First-principles data

Task: estimate the rVV10 result for a two-dimensional (2D) nanosheet of titanium trisulphide (Cmcm) (3 layers).
Answer: calculated smallest direct gap 0.270 eV
As measured, bulk TiS3 (P21/m) has a band gap of 1.3 eV.

Q: What does PET-MAD-S 1.6 (machine-learned potential) give for a neutral Al-on-Y antisite (AlY) in SnAl$_4$Au$_3$Y$_2$ (P-4m2) (40-atom cell, from the pure elements)?
A: The defect formation energy is 3.76 eV.

Q: What does PET-OMat-S+D3(BJ) (machine-learned potential) give for BaCaAs2 (P-6m2) (remark: without LO-TO splitting)?
A: The top optical phonon is 208 cm⁻¹.

Task: estimate the DFT-LDA result for substitutional Nb on the Ge site (NbGe) (site 2 of 2) in α-trigermanium tetranitride (1 in 12).
Answer: net spin moment of the cell 0.939 μB and largest spin moment on one atom 0.563 μB

Task: estimate the AM05 result for substitutional I on the Se site (ISe) in Sn$_3$TiS$_6$Se$_2$ (C2) (1 in 4) (remark: doubtful: it includes the strain energy of another functional's geometry).
Answer: substitution energy -0.38 eV

Q: What does GGA-PBEsol give for SnPd$_2$SrP (Fmm2)?
A: The volume is 20.1 Å³ per atom.

Task: estimate the GGA-PBEsol result for a neutral Si-on-Mg antisite (SiMg) (7-fold site) in La$_2$Mg$_6$Si$_3$ (P31m) (66-atom cell).
Answer: density of states within about 0.4 eV of the Fermi level 0.261 states/eV per atom

Q: What does GGA-PBEsol give for Ga substituting for Au (6-fold site) in Au7InSn2Sb2 (Fmmm) (1 in 14)?
A: The density of states within about 0.4 eV of the Fermi level is 0.421 states/eV per atom.

Q: What does HISS give for Ag$_2$Te$_2$Se (C2/m)?
A: The calculated band gap is 0.00 eV.

Q: What does r2SCAN meta-GGA give for the (110) rutile vanadium(IV) oxide surface (9.6 Å film)?
A: The calculated band gap is 0.00 eV.
When bulk VO2 (phase not stated) is measured, the optical gap is 0.6 eV (threshold of d-d transitions, semiconducting phase, optical absorption).

Q: What does PBEsol+DMFT give for the (110) AlNiP surface (F-43m) (3.8 Å film)?
A: The largest lasting moment of a d shell in the paramagnet is 0.034 μB, the largest instantaneous moment of a d shell is 0.953 μB and the mass enhancement of the quasiparticles is 1.121.

Q: What does PET-OMat-S (machine-learned potential) give for a neutral Sc-on-Au antisite (8-fold site) in Sc4Au3In (R-3m) (32-atom cell, from the pure elements)?
A: The defect formation energy is 2.21 eV.

Task: estimate the SG4 result for a neutral Al vacancy (VAl) (site 7 of 7) in Al$_7$GaP$_3$As$_5$ (Pm) (32-atom cell, from the pure elements).
Answer: defect formation energy 4.00 eV

Q: What does GGA-PBEsol give for the (100) MnInF$_3$ surface (Ama2) (8.1 Å film) (remark: not the ground state)?
A: The electron affinity is 3.05 eV.

Task: estimate the HSE06 hybrid DFT result for VNb$_3$As$_4$Te$_4$ (C2).
Answer: net moment 0.18 μB per atom

Q: What does GGA-PBEsol give for Ni$_4$Rh$_3$ (I4/mmm)?
A: The volume is 11.9 Å³ per atom.

Q: What does HSE06 hybrid DFT give for the (11-20) surface of MgIn6Sn2 (P-3m1) (5.2 Å film) (remark: doubtful)?
A: The work function is 4.23 eV.

Q: What does r2SCAN+D3(BJ) give for substitutional Bi on the Se site (BiSe) (site 2 of 3) in Pt$_2$HfS$_3$Se$_3$ (P3m1) (1 in 12)?
A: The substitution energy is 2.78 eV.

Task: estimate the PET-OMat-S (machine-learned potential) result for Ga$_2$AlCd$_3$As$_3$Se$_3$ (Cm).
Answer: bulk modulus 51 GPa

Q: What does HSE06 hybrid DFT give for the (101) In$_4$Mg$_4$Ba$_5$ surface (C2/m) (4.7 Å film)?
A: The density of states within about 0.2 eV of the Fermi level is 0.733 states/eV per atom.

Task: estimate the SevenNet-l3i5 (machine-learned potential) result for a neutral Sr vacancy (VSr) in AlSr$_2$BaO (Pmmm) (30-atom cell, from the pure elements).
Answer: defect formation energy 0.88 eV

Q: What does HSE06 hybrid DFT give for dilanthanum triselenide (P2$_1$/m)?
A: The shortest distance between two atoms is 2.873 Å.

Task: estimate the HISS result for AgBi2SbTe4 (I4/mmm).
Answer: density of states within about 0.4 eV of the Fermi level 0.371 states/eV per atom

Q: What does v2-sregTM give for a neutral Ga-on-Sn antisite in Ba5Ga2Al3Sn (P-6m2) (44-atom cell) (remark: doubtful)?
A: The density of states within about 0.4 eV of the Fermi level is 0.489 states/eV per atom.

Q: What does r2SCAN+SOC give for Ta3Nb5 (Im-3m)?
A: The density of states within about 0.4 eV of the Fermi level is 1.367 states/eV per atom.

Task: estimate the r2SCAN meta-GGA result for a neutral Zr vacancy (VZr) (13-fold site) in PdRuZr$_4$ (P4/mmm) (24-atom cell).
Answer: density of states within about 0.4 eV of the Fermi level 0.956 states/eV per atom

Q: What does GGA-PBEsol give for a neutral N vacancy (VN) in GaPdLaN (P4/nmm) (32-atom cell)?
A: The density of states within about 0.4 eV of the Fermi level is 0.396 states/eV per atom.

Task: estimate the HSE06 hybrid DFT result for the (100) AlTiLaGe$_2$ surface (I-4m2) (4.1 Å film) (remark: doubtful: this k-mesh is coarse for a metal).
Answer: electron affinity 4.06 eV

Q: What does DFT-LDA give for a neutral native As interstitial (As$_\text{i}$) in Ga$_3$InN$_2$As$_2$ (Pm) (32-atom cell)?
A: The density of states within about 0.4 eV of the Fermi level is 0.164 states/eV per atom.

Q: What does GGA-PBEsol give for the (010) AgSr$_5$O$_6$ surface (C2/m) (15.8 Å film)?
A: The surface energy is 1.03 J/m².

Q: What does PET-OMat-S (machine-learned potential) give for AgAuPdCa (I-4m2)?
A: The lowest optical phonon at the zone centre (negative if imaginary) is 89.18 cm⁻¹.

Task: estimate the PBEsol+DMFT result for a (110) surface slab of AlCuCoIr (about 8 Å thick).
Answer: largest lasting moment of a d shell in the paramagnet 1.400 μB, largest instantaneous moment of a d shell 1.756 μB and mass enhancement of the quasiparticles 3.421